{"formula": "monticellite (MgCaSiO4)", "sg": "Pnma", "xc": "r2SCAN meta-GGA", "lattice vibrational free energy at 50 K [meV/atom]": 82, "lattice vibrational free energy at 100 K [meV/atom]": 81, "lattice vibrational free energy at 200 K [meV/atom]": 75, "lattice vibrational free energy at 298 K [meV/atom]": 62, "lattice vibrational free energy at 600 K [meV/atom]": -9, "lattice vibrational free energy at 1000 K [meV/atom]": -157}
{"formula": "Cr3CoY4O12", "sg": "P-1", "xc": "r2SCAN+U", "lattice vibrational free energy at 50 K [meV/atom]": 69, "lattice vibrational free energy at 100 K [meV/atom]": 68, "lattice vibrational free energy at 200 K [meV/atom]": 61, "lattice vibrational free energy at 298 K [meV/atom]": 47, "lattice vibrational free energy at 600 K [meV/atom]": -31, "lattice vibrational free energy at 1000 K [meV/atom]": -191}